DFT results

- Si(001)-(2×1) surface terminated with hydrogen except at the reaction site, band of the Si-H stretch of SiH bonded to three Si (one mode per cell) at the reacting site after the step BH3(g) → BH2* + H* (at neighbouring atoms of two dimers in one row (bare Si and bare Si)), 2.4 nm² cell: PBEsol (remark: the product may have lower forms) average interatomic distance in the bonds that stretch 1.501 angstrom
- amorphous In-Ga-Zn oxide (In:Ga:Zn = 2:1:3), O atom (neighbours Ga at 1.86 Å (which has 4 O), Zn at 1.99 Å (4 O), Zn at 2.09 Å (4 O), In at 2.18 Å (6 O)), defect-free, quenched sample 7, 1 eV broadening, energy scale calibrated to ZnO's measured peak: r²SCAN with half a core hole (remark: not checked against measurements; a learned potential made the glass) O K-edge XAS peak cross-section (1st of 2 peaks) 1.41 Mb, O K-edge absorption cross section at the 2nd of 2 peaks 1.28 Mb
- interstitial O near the SiO2 interfaces with the +c and −c polar faces of 4H-SiC (interface model 3), 5.6 Å into the 4H-SiC from interface 1, the Si face, (0001), of 4H-SiC against SiO2, bonded to 1 C + 2 Si at charge +2, bonded to 4 Si at charge -2: TASK (remark: one site in one model; one charge is only metastable; its depth differs with its charge; the same calculation in HSE06 missed its lab check) +2/+1 CTL referenced to the 4H-SiC VBM -0.47 eV
- theta-alumina, Mg_Al–Si_Al pair, charge -1, spin 1/2, on the Al site with 4 O at a mean 1.77 Å and the Al site with 6 O at a mean 1.93 Å, about C1 symmetry, nucleus: Al with 6 O at 1.82 to 2.05 Å, 3.31 Å from the atom with the most spin: PBEsol on HSE06 geometries (remark: this charge is never the stable one; the isotropic part lacks core polarization) ²⁷Al isotropic hyperfine coupling constant 88.4 MHz, b(²⁷Al) = (A_∥ − A_iso)/2 3.31 MHz
- amorphous InGaZnO4 generated with a cooling rate of 270 K/ps, O atom (neighbours Ga at 1.92 Å (which has 4 O), Zn at 2.16 Å (4 O), In at 2.16 Å (6 O), In at 2.23 Å (5 O); 1.53 Å from the defect) at an O vacancy (charge +2; the missing O was bonded to 1 In and 2 Ga; nearest metals Ga at 2.0 Å, In at 2.1 Å, In at 2.8 Å, Ga at 3.0 Å and Ga at 3.1 Å): r²SCAN ΔSCF (remark: not checked against measurements; a learned potential made the glass; without the cell's charged background, about 0.2 eV higher per unit of positive charge) O 1s chemical shift in binding energy, referenced to the average of all O sites in the defect-free film 1.13 eV
- zinc-blende indium phosphide, C_P–P_In pair, charge 0, spin 1/2, about Cs symmetry, nucleus: P with 1 P at 2.37 Å and 3 In at 2.60 to 2.67 Å, 3.8 Å from the atom with the most spin, mean of 2 alike: HSE06 (remark: the isotropic part lacks core polarization) A_iso(³¹P) 181 MHz, axial hyperfine parameter b of phosphorus-31 (with A∥ = a + 2b) 20.8 MHz
- zinc-blende CdTe [F-43m], F on Te's site, charge -1, C2v symmetry, local vibrational mode: the highest of 2, an asymmetric Cd-F-Cd stretch: PBEsol at r²SCAN's lattice harmonic frequency calculated in the 64-atom host supercell with one k-point 314 1/cm
- freestanding ZrO2 membrane with (101) faces and 6 cation layers, derived from the tetragonal P42/nmc polymorph, indexed on a 3.6 × 3.6 × 5.2 Å cell, bare, doped with 2 In for Zr and 1 O vacancy per 45 Å² cell, dopants in the middle layers: r²SCAN+rVV10 (remark: not checked against measurements; the doped film is only metastable; includes a rearrangement of a face) E_sol(In) per In, bixbyite In2O3 absorbed, monoclinic ZrO2 expelled 0.716 eV per In, absolute difference in vacuum-level step between the doped and undoped films 0.32 eV
- freestanding (101)-oriented ZrO2 thin film 4 cation layers thick, cut from the ferroelectric orthorhombic Pca2_1 phase, polar axis c, with 3 H2O taken up on each face and 1 × (H⁺ taken off on the positive face and H⁺ added on the negative face) per 37 Å² cell: r²SCAN+rVV10 (remark: not checked against measurements; the bare film is only metastable) total adsorption energy E_ads of H2O per cell, referenced to the clean film (negative = exothermic) -9.626 eV
- amorphous SiO2 slab bearing 4.1 OH per square nanometer of surface, band of the antisymmetric C-H stretch of CH3 bonded to O (the lower in wavenumber of 2 such; one mode per cell) at the reacting site after the step O-H* + O-Hf(OMe)3* → (O)2Hf(OMe)2* + MeOH (earlier: Hf(OMe)4 monomer binds at O-H and loses OMe as MeOH), 1.5 nm² cell: PBEsol (remark: one small patch, and a learned potential made the glass; the product may have lower forms) average interatomic distance in the bonds that stretch 1.111 angstrom
- antipolar Pbca phase of HfO2 with Y and Ta substituted on 6.25% and 6.25% of the cation sites, respectively, clamped to the polar phase's (001) plane at 0% biaxial strain, in its own lowest orientation, one quasi-random Hf28Y2Ta2O64 cell: r²SCAN+rVV10 effective coordination number of oxygen 3.4, average bond length of O 2.130 angstrom
- Sr- and Mo-codoped o-HfO2 (Pca2₁), Sr at 6.25% and Mo at 6.25% of the cation sublattice, stress-free, one quasi-random Hf28Sr2Mo2O64 cell, uniform polarization reversal with oxygen crossing the cation planes, through Pbcm: LDA (remark: not checked against measurements) energy barrier to polarisation reversal, ΔE_b 135.5 meV per formula unit, energy offset of the reversed-polarization state from the starting state, without dopant migration 2.7 meV per formula unit, spontaneous polarisation along c, taken as half the switched charge 67.7 μC cm⁻²
- C [Fd-3m], Pd on C's site, net spin 1 μB at charge +1 and 2 μB at charge 0: HISS (remark: the spin is unsure; such values missed their lab check) E_em^vert (e⁻ capture, initial q = +1) 3.25 eV, vertical photoionization energy for electron emission from charge state 0 3.81 eV, vertical emission energy for radiative hole capture at charge state 0 2.21 eV, vertical optical transition energy for hole ionization at q = +1 2.77 eV
- VOCl3(g) + HN(CH3)2(g) → VO(N(CH3)2)Cl2(g) + HCl(g): PBE0-D3(BJ)//ωB97X-D3(BJ) (remark: the same calculation in ωB97M-V missed its lab check on activation energies) singlet TS enthalpy relative to isolated reactants (T = 298 K) 24.7 kJ/mol
- rutile SnO2 [P42/mnm], Al on Sn's site next to Al on Sn's site, charge 0, spin 1, about C1 symmetry, nucleus: Sn with 6 O at 2.05 to 2.21 Å, 2.21 Å from the atom with the most spin: r²SCAN on HSE06 geometries Voronoi spin population of the atom -0.008 electrons
- V_Si near the interface of HfO2 over SiO2 on Si0.75Ge0.25(001) biaxially strained to Si, 4.5 Å into the Si0.75Ge0.25 from interface 4, the lower (001) face of Si0.75Ge0.25 against SiO2, at a site bonded to 1 Ge + 3 Si: HSE06 (remark: one site in one model; includes a wider rearrangement of the stack; not converged with the cell's size; this method missed its lab check) vertical trap level above E_V of Si0.75Ge0.25, charge state -1 → -2 0.80 eV, Franck-Condon relaxation energy in charge state -2 after the vertical transition from -1 0.07 eV, vertical trap level above E_V of Si0.75Ge0.25, charge state -2 → -1 0.57 eV, Franck-Condon relaxation energy in charge state -1 after the vertical transition from -2 0.16 eV, configuration coordinate displacement ΔQ for the -1/-2 transition 2.3 amu^½ Å